DFT results

| Crystal | Symmetry | Method | G_Hill [GPa] | Hill-averaged Young's modulus [GPa] | C11 [GPa] | C12 [GPa] | C13 [GPa] | C33 [GPa] |
|---|---|---|---|---|---|---|---|---|
| RbLiZnTe2 | P3m1, #156 | SevenNet-l3i5 (machine-learned potential) | 10.33 | 26.91 | 38.62 | 18.31 | 12.68 | 39.94 |